Calculated properties

Hf2Rh2Zn [P4/mbm] / r2SCAN / density: 11.98 g/cm³ / mean distance to the nearest neighbour: 2.669 Å / lattice constant a: 7.372 Å / lattice constant c: 3.205 Å / mean distance from the Rh site to its 9 nearest neighbours: 2.755 Å
Ca<sub>3</sub>HfSnO<sub>7</sub> [I4mm, No. 107] / G0W0+BSE / refractive index at 589 nm with excitons: 2.034
Ba<sub>3</sub>ScRu<sub>2</sub>O<sub>9</sub> [P-3m1, No. 164] / PBEsol / volume: 13 Å³ per atom
Pd4Cu5 [I4/mmm] / MACE-MPA-0 (machine-learned potential) / elastic constant C44: 85.00 GPa / Poisson's ratio (Hill average): 0.350 / longitudinal speed of sound in a polycrystal: 4.561 km/s / transverse speed of sound in a polycrystal: 2.192 km/s / elastic Debye temperature: 306.9 K
LaAg<sub>3</sub>O<sub>4</sub> [Pm-3n, No. 223] / PBEsol / formation energy: -1.1 eV per atom
Mg5NbO6 [C2/m] / r2SCAN (remark: doubtful: a missing or small moment may come from starting with too little spin, or none) / bulk modulus: 174 GPa
MnFe<sub>2</sub>MgN [P4/mmm, No. 123], +1% biaxial strain in the (001) plane / SOGGA / volume: 11 Å³ per atom
scandium niobate [C2/c, No. 15] / r2SCAN / density: 5.074 g/cm³ / mean distance to the nearest neighbour: 1.930 Å / lattice constant a: 6.866 Å / lattice constant b: 10.56 Å / lattice constant c: 4.961 Å / β of the conventional cell: 132.7 °